Computed values

pyrochlore La2Zr2O7, ion: O, by: vacancy, directions: 3 by a learned potential (on structures that it relaxed and DFT didn't) -> O vacancy migration barrier for 3D diffusion (machine-learning potential) 0.70 eV